First-principles data

Al2B (space group P-3m1) was studied in SevenNet-0 (machine-learned potential), where its formation energy equals 0.07 eV/atom.

Within DFT-PBEsol, Y2VSbO8 (space group No. 119) is found to have a formation energy of -2.68 eV/atom.